Calculated properties

| formula | space group | system | method | surface formation energy [J/m^2] | experimental value |
|---|---|---|---|---|---|
| Cu$_{2}$Rh(01-11) slab | No. 164 | Cu2Rh-terminated, with Cu2Rh beneath | r²SCAN | 1.74 | - |
| FeNb$_{4}$S$_{8}$(10-11) slab | No. 194 | terminated by half a plane of Fe, with 2 S, 2 S and 4 Nb beneath | r²SCAN | 1.00 | - |
| O$_{5}$Se$_{2}$(100) slab | No. 14 | terminated by 2 O, with 3 O beneath | r2SCAN+rVV10 | 0.14 | - |
| N$_{6}$Ta$_{3}$Y(10-1) slab | No. 11 | N-terminated, with Ta beneath | r²SCAN | 1.62 | - |
| La$_{3}$Pd$_{4}$(11-20) slab | No. 148 | terminated by half a plane of Pd, with La, Pd, La, Pd, La, 2 Pd, La and Pd beneath | r²SCAN | 0.98 | - |
| rhodochrosite (CMnO3) | - | (01-12) facet, terminated by a half layer of CO over O | r2SCAN+U | 0.78 | - |
| YBiO4 | P2/c | (001) surface, ending in half a plane of O over half a plane of O, O and YBi | r²SCAN | 1.32 | - |
| CsCl-type MgRh(111) slab | - | terminated by half a plane of Rh, with Mg beneath | r²SCAN | 1.97 | - |
| B$_{4}$Fe$_{2}$V(112) slab | No. 71 | B-terminated, with FeB beneath | r²SCAN | 2.32 | - |
| As$_{2}$CaFeO$_{10}$Zn(112) slab | No. 2 | terminated by half a plane of Ca, with O beneath | r2SCAN+U | 0.79 | - |
| 2H-Ag(10-10) slab | - | Ag-terminated, with Ag beneath | r²SCAN | 0.95 | Ag (Fm-3m): mean surface energy 1.14 J/m² (crystal-vapour) |
| AuTh(110) slab | No. 63 | Au-terminated, with Th beneath | r²SCAN | 1.19 | - |